[BLYP] FePt6Cu (P4/mmm, No. 123): volume = 16 Å³ per atom
[DFT-PBEsol] Pt3PdCo4 (P4mm), spins ferromagnetic: density of states within about 0.2 eV of the Fermi level = 0.981 states/eV per atom, spin polarisation near the Fermi level = -56.56 %, largest spin moment on one atom = 1.879 μB
[DFT (r2SCAN)] FeAlSn (I4mm, No. 107): elastic constant C12 = 92.57 GPa, elastic constant C13 = 105.7 GPa, elastic constant C33 = 164.9 GPa, elastic constant C44 = 93.63 GPa, largest spin moment on one atom = 1.397 μB, Poisson's ratio (Hill average) = 0.292
[SCAN] CoFeAs (P4/nmm, No. 129): density of states within about 0.2 eV of the Fermi level = 0.882 states/eV per atom, spin polarisation near the Fermi level = -43.47 %, largest spin moment on one atom = 2.649 μB
[DFT (LDA)] W2Fe3Si (P63/mmc, No. 194), uud state: net moment = 0.1 μB per atom
[DFT-PBEsol] CuFeBr2I2 (P1, No. 1): bulk modulus = 9 GPa
[RPA@PBEsol] Fe3Pt (P4/mmm, No. 123) (remark: doubtful: it includes the strain energy of another functional's geometry): energy of formation = -0.2 eV per atom
[PET-OMat-S (machine-learned potential)] MnIrCoAl (P4/nmm), +2.4% uniaxial strain along [001], other dimensions held: energy relative to the unstrained cell = 5.659 meV/atom, uniaxial stress, positive in tension = 5.624 GPa
[DFT (LDA)] HfZr3STe7 (P3m1, No. 156): density of states within about 0.4 eV of the Fermi level = 0.338 states/eV per atom
[DFT (r2SCAN)] PbSi5Ge6 (C222): lattice constant a = 5.659 Å, lattice constant b = 16.98 Å, lattice constant c = 5.662 Å, density = 4.781 g/cm³, mean distance to the nearest neighbour = 2.428 Å
[hybrid DFT (HSE06)] Hf4Ru5Zn (P4/mmm): energy of formation = -0.8 eV per atom
[rVV10] Ti6RhCu (I4/mmm, No. 139): theoretical band gap = 0.0 eV
[hybrid DFT (HSE06)] C6H18F2N2Pd (C2/m, No. 12): theoretical smallest direct gap = 4.354 eV
[DFT (r2SCAN)] PtCo2PdNi4 (P-4m2): volume = 12 Å³ per atom
[WC] CoNi5 (Cmmm, No. 65): density of states within about 0.2 eV of the Fermi level = 1.335 states/eV per atom, spin polarisation near the Fermi level = -76.78 %, largest spin moment on one atom = 1.805 μB
[DFT-PBEsol] TiCoNi2 (P4/mmm, No. 123) (remark: without LO-TO splitting): top optical phonon = 291 cm⁻¹
[DFT-PBEsol] Al3Mo13 (Amm2, No. 38): theoretical band gap = 0.0 eV
[hybrid DFT (HSE06)] Fe7Sn (I4/mmm, No. 139), same cell size and shape as Fe7Ge: density of states within about 0.2 eV of the Fermi level = 0.473 states/eV per atom, spin polarisation near the Fermi level = -54.83 %, largest spin moment on one atom = 3.083 μB
[hybrid DFT (HSE06)] Ga3PAs2 (I-4m2, No. 119): theoretical band gap = 1.8 eV
[DFT-PBEsol] Ga3Al2P4Sb (Imm2, No. 44), (001) plane strained biaxially by +4.5%: hole mass (harmonic mean over directions) = 0.215 m_e, energy relative to the unstrained cell = 29.76 meV/atom, mean in-plane stress, positive in tension = 4.676 GPa
[DFT-PBEsol] YWAs3 (P21/m, No. 11), (001) plane strained biaxially by -0.5%: reflectance at 589 nm = 39.27 %, refractive index at 589 nm = 2.623, extinction coefficient at 589 nm = 2.037, refractive index at 193 nm = 1.541, extinction coefficient at 193 nm = 1.732
[DFT (r2SCAN)] Ba3OS2 (P-3m1, No. 164), P-3m1-type order, 17% pairs of dissimilar atoms: energy of formation = -2.5 eV per atom
[DFT-PBEsol] FeZrPb (Ima2, No. 46): volume = 18 Å³ per atom
[PET-MAD-S 1.6 (machine-learned potential)] Rh4Zn3As (I4/mmm, No. 139): bulk modulus = 172 GPa
[DFT (LDA)] CuRuI6 (C2/m, No. 12): density of states within about 0.2 eV of the Fermi level = 1.108 states/eV per atom
[hybrid DFT (HSE06)] ordered BaMg0.75Zn0.25 (P4/mmm, No. 123): bulk modulus = 17 GPa
[rev-vdW-DF2] TaNb2MoS8 (Pmm2, No. 25), at p = 1.5 GPa: volume = 18 Å³ per atom
[hybrid DFT (HSE06)] HfNi4S4 (I-42m, No. 121), (110) plane strained biaxially by -0.5%: density of states within about 0.2 eV of the Fermi level = 0.580 states/eV per atom, energy relative to the unstrained cell = 0.201 meV/atom, mean in-plane stress, positive in tension = -0.399 GPa
[DFT (r2SCAN)] Ba4Pt2AuZn (P-6m2, No. 187), (11-20) plane strained biaxially by +2.4%: strain normal to the (11-20) plane = -1.916 %
[DFT (r2SCAN)] YBiO2Se (Cmcm, No. 63): volume = 18 Å³ per atom
[PET-MAD-S 1.6 (machine-learned potential)] AgIn2BiSe2 (I-4m2, No. 119): volume = 31 Å³ per atom
[hybrid DFT (HSE06)] Sb3Al2P4As (R3m, No. 160) (remark: doubtful: it includes the strain energy of another functional's geometry): energy of formation = -0.1 eV per atom